First-principles data

Task: estimate the r2SCAN result for an O atom (bonded to 2 In and 2 Ga; 3.04 Å from the defect) at interstitial H (charge -1; as a hydroxyl; nearest metals Ga at 2.4 Å, Ga at 2.4 Å, In at 2.6 Å, In at 2.7 Å and In at 2.9 Å) in amorphous InGaZnO4 (cooled at 3 K/ps) (remark: such values missed their lab check; a learned potential made the glass; metals trap two of the electrons, and in HSE06 such forms are almost never as stable as charge +1).
Answer: C_Q(¹⁷O) 2.10 MHz and EFG asymmetry parameter η 0.86